First-principles data

With r2SCAN, we obtain for the N_{O} defect (site 1 of 5) in monoclinic In₂GeSiO₇ [Cm] (1 in 21) a cell spin magnetic moment of 1.002 Bohr magnetons.
Calculations on the neutral V_{N} defect (site 3 of 16) in triclinic Si₉Ge₃N₁₆ [P1] (28-atom cell) with r2SCAN yield a cell spin magnetic moment of 1 Bohr magnetons and a largest single-site spin moment (m_max) of 0.103 Bohr magnetons.
Calculations on the Br_{Se} defect (site 1 of 2) in trigonal Ga₃InSe₂S₂ [P3m1] (12.5% Br) with PBEsol (remark: doubtful: the moment doesn't fit the electron count, so bands are partly filled on this k-mesh) yield a cell spin magnetic moment of 0.556 Bohr magnetons and a largest single-site spin moment (m_max) of 0.048 Bohr magnetons.
With LDA, we obtain for the neutral V_{Si} defect in orthorhombic SnSiO₄ [Cmmm] (under +1.5% of biaxial strain in the (001) plane ({001} on the underlying tetragonal axes), 24-atom cell) (remark: doubtful) a cell spin magnetic moment of 3.979 Bohr magnetons.
With r2SCAN, we obtain for the P_{O} defect (site 1 of 4) in orthorhombic Sn₃GeO₈ [Pmmm] (1 in 16) a cell spin magnetic moment of 1 Bohr magnetons and a largest single-site spin moment (m_max) of 0.361 Bohr magnetons.
With r2SCAN, we obtain for the In_{Mo} defect (next to 6 Se) in trigonal Mo₂SSe₃ [P3m1] (under -0.75% of biaxial strain in the (0001) plane, 12.5% In) (remark: doubtful: the moment doesn't fit the electron count, so bands are partly filled on this k-mesh) a cell spin magnetic moment of 2 Bohr magnetons and a largest single-site spin moment (m_max) of 0.466 Bohr magnetons.
With PBEsol, we obtain for the neutral V_{Ga} defect in monoclinic Al₃GaN₄ [Cm] (under -2.25% of biaxial strain in the (001) plane ({10-11} on the underlying hexagonal axes), 32-atom cell) (remark: doubtful: the moment doesn't fit the electron count, so bands are partly filled on this k-mesh) a cell spin magnetic moment of 1.914 Bohr magnetons and a largest single-site spin moment (m_max) of 0.416 Bohr magnetons.
Calculations on the Sb_{Te} defect (next to 3 Cd and 1 Mg) in trigonal CdMgTe₂ [P3m1] (1 in 18) with HSEsol (remark: doubtful) yield a cell spin magnetic moment of 1 Bohr magnetons.
Calculations on the neutral Vac_{Sr} defect (site 1 of 3) in rhombohedral MnVSr₃O₈ [R3m] (26-atom cell) with PBE yield a cell spin magnetic moment of 2.078 Bohr magnetons and a largest single-site spin moment (m_max) of 0.834 Bohr magnetons.
Calculations on the Fe_{Si} defect in rhombohedral ZnSiO₃ [R32] (1 in 8) with PBEsol yield a cell spin magnetic moment of 1.999 Bohr magnetons and a largest single-site spin moment (m_max) of 1.709 Bohr magnetons.
Calculations on the Al_{Si} defect (next to 4 N) in tetragonal Y₂Si₃N₄O₃ [P-42₁m] (1 in 12) with PBE (remark: doubtful) yield a cell spin magnetic moment of 0.462 Bohr magnetons and a largest single-site spin moment (m_max) of 0.023 Bohr magnetons.
With r2SCAN, we obtain for the Ga_{Zn} defect in tetragonal ZnCs₃Br₅ [I4/mcm] (1 in 4) a cell spin magnetic moment of 1 Bohr magnetons and a largest single-site spin moment (m_max) of 0.291 Bohr magnetons.
Calculations on the neutral Sb_{Ga} defect (site 4 of 4) in rhombohedral Al₃Ga₄Sb₇ [R3m] (42-atom cell) with r²SCAN+rVV10 (remark: doubtful) yield a cell spin magnetic moment of 0.222 Bohr magnetons and a largest single-site spin moment (m_max) of 0.023 Bohr magnetons.
Calculations on a neutral O vacancy (next to 2 Nb) in Ba2AlNbO6 [P4/mmm] (30-atom cell) with PBE (remark: doubtful: the moment doesn't fit the electron count, so bands are partly filled on this k-mesh) yield a cell spin magnetic moment of 1.25 Bohr magnetons and a largest single-site spin moment (m_max) of 0.096 Bohr magnetons.
Calculations on a neutral Cu-on-Nb antisite in sulvanite Cu3NbS4 [P-43m] (32-atom cell) with PBEsol yield a cell spin magnetic moment of 1.998 Bohr magnetons and a largest single-site spin moment (m_max) of 0.245 Bohr magnetons.
With revPBE, we obtain for the neutral V_{Ta} defect (site 2 of 2) in rhombohedral Ta₂AgLiO₆ [R3] (40-atom cell) a cell spin magnetic moment of 1 Bohr magnetons and a largest single-site spin moment (m_max) of 0.316 Bohr magnetons.
With LDA, we obtain for the neutral V_{H} defect in cubic perovskite SrLiH₃ (40-atom cell) a cell spin magnetic moment of 0.998 Bohr magnetons and a largest single-site spin moment (m_max) of 0.132 Bohr magnetons.
Calculations on the neutral V_{Sb} defect in PbSb2O6-type SrSb₂O₆ [P-31m] (27-atom cell) with PBEsol+D3 yield a cell spin magnetic moment of 5 Bohr magnetons and a largest single-site spin moment (m_max) of 0.695 Bohr magnetons.
Calculations on the Se_{Br} defect in monoclinic CdSbS₂Br [C2/m] (25% Se) with r²SCAN+D3(BJ) yield a cell spin magnetic moment of 1 Bohr magnetons and a largest single-site spin moment (m_max) of 0.513 Bohr magnetons.
Calculations on the neutral V_{Sr} defect in orthorhombic HfSrO₃ [Pnma] (40-atom cell) with r²SCAN+D3(BJ)-ATM yield a cell spin magnetic moment of 2 Bohr magnetons and a largest single-site spin moment (m_max) of 0.186 Bohr magnetons.
With r2SCAN, we obtain for the neutral V_{S} defect (3-fold site) in a sheet of Sc₄S₃Se₃ (20-atom cell) (remark: doubtful) a cell spin magnetic moment of 0.331 Bohr magnetons and a largest single-site spin moment (m_max) of 0.055 Bohr magnetons.
Calculations on the neutral V_{Si} defect (site 2 of 2) in monoclinic GeSi₃O₈ [C2] (24-atom cell) with LDA yield a cell spin magnetic moment of 4 Bohr magnetons and a largest single-site spin moment (m_max) of 0.724 Bohr magnetons.
Calculations on the Nb_{W} defect in tetragonal MoWO₆ [P4cc] (1 in 4) with HSE03 (remark: doubtful) yield a cell spin magnetic moment of 0.001 Bohr magnetons and a largest single-site spin moment (m_max) of 0.000 Bohr magnetons.
Calculations on the I_{S} defect in chalcopyrite CuBS₂ (1 in 16) with PBE+D3 yield a cell spin magnetic moment of 1 Bohr magnetons and a largest single-site spin moment (m_max) of 0.352 Bohr magnetons.
Calculations on the neutral V_{O} defect in tetragonal ZnLaPO [P4/nmm] (under -2.4% of biaxial strain in the (001) plane (on the ordered crystal's own axes), 32-atom cell) with PBE (remark: doubtful: the moment doesn't fit the electron count, so bands are partly filled on this k-mesh) yield a cell spin magnetic moment of 0.748 Bohr magnetons and a largest single-site spin moment (m_max) of 0.062 Bohr magnetons.
With PBEsol, we obtain for the neutral V_{In} defect (site 1 of 2) in defect chalcopyrite In₂ZnTe₄ (35-atom cell) (remark: doubtful: the moment doesn't fit the electron count, so bands are partly filled on this k-mesh) a cell spin magnetic moment of 0.716 Bohr magnetons and a largest single-site spin moment (m_max) of 0.048 Bohr magnetons.
With PBE, we obtain for Al substituting for Ge (4-fold site) in γ-Ge3N4 [Fd-3m] (1 in 12) a cell spin magnetic moment of 0.987 Bohr magnetons and a largest single-site spin moment (m_max) of 0.115 Bohr magnetons.
With PBE, we obtain for the neutral V_{Zn} defect in rhombohedral ZnSiCl₆ [R-3] (32-atom cell) a cell spin magnetic moment of 1.996 Bohr magnetons and a largest single-site spin moment (m_max) of 0.069 Bohr magnetons.
Calculations on the neutral V_{Sb} defect in trigonal AlIn₂As₂Sb [P3m1] (24-atom cell) with HSE06 (remark: doubtful) yield a cell spin magnetic moment of 0.500 Bohr magnetons and a largest single-site spin moment (m_max) of 0.057 Bohr magnetons.
With revPBE, we obtain for the neutral V_{Ga} defect in β-AlGaO₃ [C2/m] (30-atom cell) a cell spin magnetic moment of 3 Bohr magnetons and a largest single-site spin moment (m_max) of 0.362 Bohr magnetons.
With PBEsol, we obtain for the neutral V_{N} defect (next to 1 Al and 3 Ga) in trigonal Al₂GaN₃ [P3m1] (24-atom cell) (remark: doubtful) a cell spin magnetic moment of 0.120 Bohr magnetons and a largest single-site spin moment (m_max) of 0.016 Bohr magnetons.
With LAK, we obtain for the Cd_{Al} defect in 3C-AlN (1 in 27) a cell spin magnetic moment of 1 Bohr magnetons and a largest single-site spin moment (m_max) of 0.135 Bohr magnetons.